Simulation summary

amorphous In-Ga-Zn-O (In:Ga:Zn = 1:1:4), O atom (bonded to 4 Zn; 3.58 Å from the defect) at an O vacancy (charge +2; the missing O was bonded to 1 In and 2 Zn; nearest metals Zn at 1.9 Å, Zn at 2.2 Å, Zn at 2.6 Å, In at 3.0 Å and In at 3.4 Å) by HSE06 on r2SCAN geometries (remark: such values missed their lab check; a learned potential made the glass) -> quadrupole coupling C_Q of ¹⁷O -1.45 MHz
In-Zn-O in the amorphous phase (In:Zn at. ratio 1:1), O atom (bonded to 4 In; 3.59 Å from the defect) at interstitial H (charge -1; as a hydroxyl; nearest metals In at 2.6 Å, Zn at 2.6 Å, In at 2.6 Å, In at 2.9 Å and Zn at 2.9 Å) by HSE06 on r2SCAN geometries (remark: such values missed their lab check; a learned potential made the glass; metals trap two of the electrons, and in HSE06 such forms are almost never as stable as charge +1; includes a lasting rearrangement of the glass) -> quadrupole coupling C_Q of ¹⁷O -2.10 MHz